Computed values

With PET-OMat-S (machine-learned potential), we obtain for Y<sub>2</sub>Se<sub>3</sub> (yttrium(III) selenide) (space group C2/m) (+3% (001) biaxial strain, out-of-plane dimension fixed) a strain energy of 15.34 meV atom⁻¹ and an average in-plane stress (tensile positive) of 2.618 GPa.